Calculated properties

optB88-vdW//rev-vdW-DF2 gives cyclo[CH2CH2CH2CH2CH2CH2](ads) → cyclo[CH2CH2CH2CH2CH2CH](ads) + H(ads) over Al-terminated Al3Ti (110) (remark: not checked against measurements) a reaction energy (each species adsorbed separately) of 0.56 eV.
HSE06 gives a F_N center in sinoite (Si2ON2) (remark: a charge may not be stable; the host's gap may be too narrow) a transition level above valence band (0/-1) of 4.60 eV, a transition level below conduction band (0/-1) of 2.00 eV, a transition level above valence band (-1/-2) of 4.61 eV and a transition level below conduction band (-1/-2) of 1.99 eV.
LDA predicts that t-ZrO2:Ga (P42/nmc) with 6.25% Ga on the cation sublattice and 1.56% charge-compensating V_O on the O sublattice (clamped to the polar phase's (111) plane at +1% biaxial strain, in its own lowest orientation, one quasi-random Zr30Ga2O63 cell) (remark: not checked against measurements) has a mean optical permittivity of 5.48.
HSE06 gives a nearest-neighbor Va_O–S_O pair in alpha-quartz SiO2 (space group No. 154) (net spin 1 μB at charge -1 and 0 μB at charge -2, in a metastable form at charge -1) (remark: the same atoms are lower as another defect; it has rearranged away from the named sites; such energies were too low in their lab check) a vertical photoionization energy (electron release from charge -2) of 3.90 eV and a vertical emission energy if radiative (hole capture at charge -2) of 3.92 eV.